DFT results

Q: What does r2SCAN give for MgMnSnS4 (space group Imma, no. 74)?
A: The Mn 3d partial density of states at the Fermi level per eV per Mn atom is 0.18, the Sn 5s partial density of states at the Fermi level per eV per Sn atom is 0.049, the Sn 5p partial density of states at the Fermi level per eV per Sn atom is 0.003 and the S 3p partial density of states at the Fermi level per eV per S atom is 0.11.

Q: What does r2SCAN give for LaRuZn (space group P-62m, no. 189)?
A: The La 5d partial density of states at the Fermi level per eV per La atom is 0.64, the La 4f partial density of states at the Fermi level per eV per La atom is 0.065, the Ru 4d partial density of states at the Fermi level per eV per Ru atom is 0.64 and the Zn 3d partial density of states at the Fermi level per eV per Zn atom is 0.015.

Q: What does r2SCAN give for Pd2Au5Al (space group Pbam, no. 55)?
A: The Pd 4d partial density of states at the Fermi level per eV per Pd atom is 0.22, the Au 5d partial density of states at the Fermi level per eV per Au atom is 0.074 and the Al 3p partial density of states at the Fermi level per eV per Al atom is 0.32.

Task: estimate the r2SCAN result for Ca2PtGe3 (space group Fmmm).
Answer: Ca 3d partial density of states at the Fermi level per eV per Ca atom 0.25, Pt 5d partial density of states at the Fermi level per eV per Pt atom 0.23, Ge 4s partial density of states at the Fermi level per eV per Ge atom 0.008 and Ge 4p partial density of states at the Fermi level per eV per Ge atom 0.36